Simulation summary

According to M06, K₂In₂S₃Te in C2 has a theoretical band gap of 3.2 eV. According to AM05, Ti₂Te₃ in R3̄ has a theoretical band gap of 0.0 eV. According to r2SCANh, LaAlH₆ in R3̄m (remark: doubtful) has a theoretical band gap of 1.4 eV. According to r2SCAN+rVV10, Hf2SnSe6 in C2/m (on the lattice of Hf2TiSe6) has a theoretical band gap of 0.5 eV. According to r²SCAN, Cd₂SnGeP₂As₂ in C2 has a theoretical band gap of 0.5 eV. According to HSE, ScPdGa in P6̄m2 has a theoretical band gap of 0.0 eV. At the GGA-PBEsol level, Ga₅P₂AsSb₂ in Imm2 shows a theoretical band gap of 0.2 eV. At the HSE level, Pb₃S₂Te in P3̄m1 (P3m1-ordered, unlike-pair fraction 33%) shows a theoretical band gap of 0.9 eV.